Calculated properties

Calculations on the gas-phase dissociative ionization e⁻ + Fe(C4H6)(CO)2 → Fe(CO)2 + 1,3-C4H6⁺ + 2 e⁻ (ligand: butadiene) with PBE0-D3(BJ)//ωB97X-D3(BJ) (remark: not checked against measurements; a ground state's spin is unsure) yield a thermochemical onset at 0 K of 10.73 eV.

Calculations on the gas-phase dissociative ionization e⁻ + SiCl3(OSiMe3) → SiCl2(OSiMe3)⁺ + Cl + 2 e⁻ with r²SCAN-D4//ωB97X-D3(BJ) (remark: not checked against measurements) yield a thermochemical onset at 0 K of 11.76 eV.

With ωB97M-V//ωB97X-D3(BJ), we obtain for the electron-induced heterolytic cleavage (CF3)2CHOH → (CF3)2COH⁺ + H⁻ in the gas phase (parent molecule: hexafluoroisopropanol) (remark: not checked against measurements) a thermochemical onset at 0 K of 11.96 eV.

With CCSD(T)//ωB97X-D3(BJ), we obtain for the gas-phase dissociative electron attachment e⁻ + InH2Et → InHEt⁻ + H (remark: not checked against measurements) a thermochemical onset at 0 K of 1.66 eV.

Calculations on the reaction BF2Cl(g) + e⁻ → BFCl⁺(g) + F(g) + 2e⁻ with PBE0-D3(BJ)//ωB97X-D3(BJ) (remark: not checked against measurements) yield a thermochemical onset at 0 K of 15.01 eV.

With CCSD(T)//ωB97X-D3(BJ), we obtain for the electron-induced breakup of a free CoOBr2 molecule into structurally rearranged CoOBr⁺, a neutral bromine atom and 2 outgoing electrons (remark: not checked against measurements; some of this molecule's thresholds have a large triples correction) a thermochemical onset at 0 K of 11.78 eV.

With CCSD(T)//ωB97X-D3(BJ), we obtain for the gas-phase electron-impact dissociative ionization LaCl + e⁻ → La⁺ + Cl + 2e⁻ (remark: not checked against measurements; a ground state's spin is unsure; an atom's spin-orbit lowering may be too small) a thermochemical onset at 0 K of 10.67 eV.

Calculations on the gas-phase dissociative electron attachment e⁻ + n-C3F7OCH3 → CF3CF2CF2OCH2⁻ + H (parent molecule: heptafluoropropyl methyl ether) with PBE0-D3(BJ)//ωB97X-D3(BJ) (remark: not checked against measurements) yield a thermochemical onset at 0 K of 3.23 eV.

Calculations on the reaction WH2(g) + e⁻ → WH⁺(g) + H(g) + 2e⁻ with B2GP-PLYP-D3(BJ)//ωB97X-D3(BJ) (remark: not checked against measurements) yield a thermochemical onset at 0 K of 10.73 eV.

Calculations on the reaction NiCl2(g) + e⁻ → NiCl⁻(g) + Cl(g) with CCSD(T)//ωB97X-D3(BJ) (remark: not checked against measurements; a ground state's spin is unsure) yield a thermochemical onset at 0 K of 2.52 eV.

With r²SCAN-D4//ωB97X-D3(BJ), we obtain for the gas-phase dissociative electron attachment e⁻ + Hnacnac → CH3NC(CH3)CHC(CH3)NH⁻ + CH3 (parent molecule: N,N'-dimethyl-2,4-pentanediimine (enamine)) (remark: not checked against measurements) a thermochemical onset at 0 K of 1.06 eV.

With CCSD(T)//ωB97X-D3(BJ), we obtain for the gas-phase dissociative ionization e⁻ + GeH3(OMe) → GeH2(OMe)⁺ + H + 2 e⁻ (remark: not checked against measurements) a thermochemical onset at 0 K of 10.79 eV.